Simulation summary

crystal	space group	case	method	remark	highest-frequency Γ mode without LO–TO splitting [cm-1]
Sr₂PdO₃	Immm	+2% uniaxial deformation along [001]	PBEsol	without LO-TO splitting	658